Calculated properties

[LAK on r²SCAN geometries] glassy InGaZnO4, H atom (neighbours Ga at 1.60 Å (which has 3 O), Zn at 1.77 Å (3 O); nearest O at 2.64 and 2.73 Å) at interstitial H (charge -1; as H on metal; nearest metals Ga at 1.6 Å, Zn at 1.8 Å, Zn at 2.9 Å, Zn at 3.2 Å and Zn at 3.3 Å) (remark: such values missed their lab check, which had only other elements; a learned potential made the glass; the structure isn't a minimum in HSE06; usually not the lowest form at this charge): ²H quadrupole coupling C_Q (eQV_zz/h) = 0.080 MHz, quadrupolar asymmetry parameter η_Q = 0.27